Computed values

S at the Σ11 (113)[1-10] symmetric tilt grain boundary in bcc Mo, one solute atom per 0.99 nm²
functional: DFT (r2SCAN)
remark: this method missed its lab check
segregation energy from a substitutional site in bulk Mo (negative if bound) (most stable site): -2.78 eV